DFT results

| crystal | case | theory | remark | result |
|---|---|---|---|---|
| SiH2(NEt2)2 adsorbed on TiN(111), with a full layer of O in the places of the next N, and H on one O in three | molecularly adsorbed at 0.62 per nm² | r2SCAN+rVV10 | an idealized termination; at best metastable, as a reacted form is lower in r2SCAN+rVV10 | shortest H···N hydrogen-bond distance (surface O-H donor) 1.57 Å; maximum change in Si–N bond length upon adsorption 0.069 Å; maximum change in C–N bond length upon adsorption 0.031 Å |
| amorphous gallium zinc oxide with an atomic Ga:Zn ratio of 2:1 | O atom (bonded to 3 Ga and 1 Zn; 2.74 Å from the defect) at interstitial H (charge +1; as a hydroxyl; nearest metals Zn at 2.2 Å, Zn at 2.4 Å, Zn at 2.5 Å, Ga at 2.7 Å and Zn at 2.9 Å) | DFT-r2SCAN | such values missed their lab check; a learned potential made the glass | C_Q (e²qQ/h) of ¹⁷O -1.93 MHz; EFG tensor asymmetry 0.76 |
| EtCp adlayer on Al/Ir-terminated IrAl(110) | 1.79 nm² surface supercell | rev-vdW-DF2 | - | work function at a coverage of 0.6 per nm² 4.67 eV; average net Bader charge on each adsorbate at 0.6 nm^-2 -0.35 e; work function at a coverage of 1.1 per nm² 4.28 eV; average net Bader charge on each adsorbate at 1.1 nm^-2 -0.59 e; work function at a coverage of 1.7 per nm² 3.98 eV; average net Bader charge on each adsorbate at 1.7 nm^-2 -0.43 e |
| bare Cu(111) surface | bis(cyclopentadienyl)cobalt adsorbed on a full inhibitor layer of aniline (bound by aniline → C6H6N* + ½ H2; 5.4 per nm²), 1.48 nm² surface unit cell | transition-state theory on optB88-vdW//r2SCAN+rVV10 | not checked against measurements; with estimated vibrations | Arrhenius parameter E_a of molecular desorption at 250 °C 0.66 eV; lg(k_des/s⁻¹), molecular desorption, T = 150 °C 8.6; lg(k_des/s⁻¹), molecular desorption, T = 250 °C 10.1; lg(k_des/s⁻¹), molecular desorption, T = 350 °C 11.1 |
| amorphous HfO2 film surface with an areal OH density of 6.7/nm² | reaction O-H* + Hf(MeCp)2Me(OMe) → O-Hf(MeCp)2(OMe)* + CH4 (Hf(MeCp)2Me(OMe) = methoxo(methyl)bis(methylcyclopentadienyl)hafnium) at a full inhibitor layer of butylphosphonic acid (bound by BuPO3H2 + OH* → PC4H10O3* + H2O; 3.3 per nm²), less one molecule per cell,, 1.19 nm² surface unit cell | r2SCAN+rVV10 | not checked against measurements; a product has no bond to the surface, and might desorb; a surface atom is drawn up, over an unknown barrier; one patch of a glass that a learned potential made | energy change of reaction from isolated reactants to adsorbed products -1.64 eV |
| single Re atom on freestanding pristine monolayer 1H-WSe2 | - | HSE06+rVV10 on r2SCAN+rVV10 geometries | not checked against measurements; a trap on the path costs more to leave | ΔE‡ for passage through the sheet, relative to the landing site 0.07 eV |
| reactant complex of the gas-phase ligand exchange Pt(MeCp)(CH3)3 + Al(CH3)2Cl → Pt(MeCp)(CH3)2Cl + Al(CH3)3 | in the singlet electronic state | ωB97M-V//ωB97X-D3(BJ) | not checked against measurements | H_rel (298 K, separated reactants as zero) -25.6 kJ/mol |
| t-phase Hf0.5Zr0.5O2 (P42/nmc) with 18.8% La (cation-site basis) and 4.69% compensating O vacancies (O-site basis) | fully relaxed, single Hf13Zr13La6O61 SQS | r2SCAN+rVV10 | the tetragonal cell is distorted, and is tetragonal only on average; nearer to cubic than to tetragonal | CN_eff(La) 7.6; mean La bond length 2.454 Å; CN_eff(Hf) 6.6; mean Hf bond length 2.132 Å; CN_eff(Zr) 6.5; mean Zr bond length 2.153 Å |
| the reaction PF3* → PF2* + F* on Ni/Si-terminated NiSi(111) | - | r2SCAN+rVV10//rev-vdW-DF2 | the same calculation in rev-vdW-DF2 missed its lab check | intrinsic activation energy of the surface step, from the adsorbed reactant 0.76 eV; E_a,app (from the gas-phase reactant) -0.39 eV |
| gas-phase dissociative electron attachment e⁻ + SiH2(OSiMe3) → SiH2⁻ + OSiMe3 | - | r2SCAN-D4//ωB97X-D3(BJ) | not checked against measurements | thermodynamic energy threshold E_thr at 0 K 3.26 eV |
| the reaction BBB* → B2* + B* on Si-terminated NbSi2(10-12) | - | harmonic transition-state theory on RPBE//rev-vdW-DF2 | the surface itself rearranges; the saddle has no imaginary mode on a rigid slab | log₁₀ of the forward rate constant k_f (s⁻¹) at 200 °C 8.2; log₁₀ of the forward rate constant k_f (s⁻¹) at 300 °C 9.1; log₁₀ of the forward rate constant k_f (s⁻¹) at 400 °C 9.6 |
| freestanding Hf0.5Zr0.5O2 membrane with (001) faces and 8 cation layers, derived from the polar oIII polymorph (Pca2_1) | polarized along c, alternating planes of hafnium and zirconium, F⁻ attached to the positive face and fluorine substituted for oxygen on the negative face, 1 of each per 26 Å² | r2SCAN on r2SCAN+rVV10 geometries | not checked against measurements; rough, as the bare film leaves this phase | per-pair energy of placing charges on the bare film's surfaces by reaction with HF and elimination of H2O (negative means energetically favourable) -2.027 eV |